DFT results

| compound | space group | case | functional | result |
|---|---|---|---|---|
| TiAg | Pmma | - | MS2 | density of states within about 0.4 eV of the Fermi level 0.808 states/eV per atom; spin polarisation near the Fermi level 11.70 %; largest spin moment on one atom 1.021 μB |
| Sc2SeSF2 | P4mm | 1 + 1 superlattice | DFT (PBEsol) | hole mass (harmonic mean over directions) 0.460 m_e |
| Ti4ZnRh | P4/nmm | 2 + 2 superlattice | r2SCAN meta-GGA | density 6.350 g/cm³; mean distance to the nearest neighbour 2.711 Å; lattice constant a 3.048 Å; lattice constant c 20.25 Å; mean distance from Rh to its 8 nearest neighbours 2.679 Å; mean distance from Zn to its 8 nearest neighbours 2.746 Å |
| Pd3Pt3Cu4 | P2/m | 1 + 1 superlattice | MACE-MPA-0 (machine-learned potential) | volume 14.3 Å³ per atom |